Pt2Mg3Ag3 (R-3m, no. 166), 1 + 1 superlattice | HSE | calculated bandgap 0.0 eV
ordered Mg0.5Cd0.5Te0.5Se0.5 (Cm, no. 8), 2 + 2 superlattice | HSE | calculated bandgap 0.0 eV